[transition-state theory on rev-vdW-DF2//r2SCAN+rVV10 (no better than guessing on published processes)] bare Si(100), with buckled dimers (p(2×2)) versus methylated amorphous SiO2 (a model of SiOCH), with 2.8 Si-CH3 and 1.4 OH per nm², initial uptake of Ge2H6 with no inhibitor, precursor at 10 Pa (remark: this method missed its lab check on sticking probabilities; first steps on ideal surfaces, not a film's selectivity; one patch of a glass that a learned potential made; the limits are for a further step that takes 1 s or no time; the slab may have a lower form; this approach missed its lab check on selectivity): lower bound of the common logarithm of the bare Si to SiOCH uptake-rate ratio at T = 600 °C = 9.6, log₁₀ of the bare Si to SiOCH uptake-rate ratio at 600 °C (upper limit) = 11.9